Calculated properties

Off-center H on the Ru site in ruthenium [P63/mmc, #194] was studied in GGA-PBEsol (remark: not checked against measurements), where its formation energy relative to that of H's most stable site equals 2.50 eV.